{"compound": "CH3 adsorbed on Ru(0001) precovered with 5.9 CH3 per nm²", "system": "1.02 nm² cell", "method": "rev-vdW-DF2", "remark": "this method missed its lab check on clean surfaces", "E_ads (negative if bound) [eV]": -2.09, "adsorption energy difference from the bare surface (positive if weaker) [eV]": 0.39}